First-principles data

Ca2Ag3 [Immm] was studied in PBEsol, where its electron-phonon resistivity at 300 K equals 10.9 uOhm cm.